Computed values

When intermetallic PdNi5 (No. 187) is calculated with r2SCAN (remark: doubtful: it includes the strain energy of another functional's geometry), the ΔEf is 0.11 eV per atom.

We ran r2SCAN+rVV10 on Sc4C2Ge (No. 160) (remark: doubtful: it includes the strain energy of another functional's geometry) and found that its ΔEf is -0.29 eV per atom.

We ran r2SCAN on intermetallic PtAgCuAl (No. 47) and found that its ΔEf is -0.37 eV per atom.

When the potassium sodium oxide KNaO (No. 216) is calculated with PW91, the ΔEf is -1.11 eV per atom.

We ran SevenNet-l3i5 (machine-learned potential) on the niobium titanium oxide NbTi3O8 (No. 10) and found that its ΔEf is -2.87 eV per atom.

When the zirconium vanadium oxide ZrV3O8 (No. 115) is calculated with r2SCAN (remark: doubtful: it includes the strain energy of another functional's geometry), the ΔEf is -2.84 eV per atom.

We ran PBE on GeSi2N4 (No. 11) (remark: doubtful) and found that its ΔEf is -0.66 eV per atom.

When Sn2SSe (P4/mmm) is calculated with PBE, the ΔEf is -0.40 eV per atom.

We ran PBEsol+D3(BJ) on ordered GaP0.6As0.4 (No. 119) and found that its ΔEf is -0.32 eV per atom.

We ran WC on In2NAs (No. 8) (remark: doubtful: it includes the strain energy of another functional's geometry) and found that its ΔEf is 0.08 eV per atom.

We ran PBEsol on TiSi2GeO8 (No. 2) and found that its ΔEf is -2.60 eV per atom.

When CuIr (P4/mmm) is calculated with r2SCAN, the ΔEf is 0.27 eV per atom.

We ran revPBE+D3 on the zinc tin oxide ZnSnO2 (No. 99) and found that its ΔEf is -1.08 eV per atom.

When Ga3PAs2 (No. 156) is calculated with PET-OMAD-S (machine-learned potential), the ΔEf is -0.33 eV per atom.

When the iridium nickel germanide IrNiGe2 (No. 31) is calculated with PBE, the ΔEf is -0.27 eV per atom.

We ran r2SCAN on Co3CdN (Pm-3m) (spins ferromagnetic) (remark: doubtful: it includes the strain energy of another functional's geometry) and found that its ΔEf is 0.04 eV per atom.